Simulation summary

* cubic Ca<sub>4</sub>PoTe<sub>3</sub> (Pm-3m): DFT-PBEsol electron band mass 0.33 m_e
* AgCdHgAlTe4 (I-4): hybrid DFT (HSE06) theoretical density 6.023 g/cm3, mean nearest-neighbor separation 2.707 Å, a 6.471 Å, cell parameter along the c axis 12.62 Å, average distance from Hg to its 4 nearest neighbors 2.839 Å, average distance from Cd to its 4 nearest neighbors 2.837 Å